DFT results

Task: estimate the DFT (PBE) result for lead titanate (PbTiO3) [P4mm, no. 99].
Answer: calculated smallest direct gap 1.928 eV

Task: estimate the HSE06 hybrid DFT result for zirconium silicate (ZrSiO4) [P-6m2, no. 187] (with the lattice vectors of GeSiO4).
Answer: calculated smallest direct gap 6.513 eV

Task: estimate the GW (G0W0@PBEsol) result for 2H-tungsten ditelluride [P6_3/mmc, no. 194].
Answer: calculated smallest direct gap 1.298 eV

Q: What does DFT (PBEsol) give for CSiO4 [F-43m, no. 216]?
A: The calculated smallest direct gap is 5.838 eV.

Task: estimate the HSE06 hybrid DFT result for Ge3Si5 [P3m1, no. 156] (-0.5% (0001) biaxial strain).
Answer: calculated smallest direct gap 1.357 eV

Task: estimate the HSE06@PBE result for Na2TaNbO6 [R3] (+1% biaxial strain in the (0001) plane).
Answer: calculated smallest direct gap 6.203 eV

Q: What does WC give for calcite-type gallium borate [R-3c, no. 167]?
A: The calculated smallest direct gap is 3.904 eV.

Q: What does GW (G0W0@PBE) give for W2S3Te [P3m1, no. 156]?
A: The calculated smallest direct gap is 1.560 eV.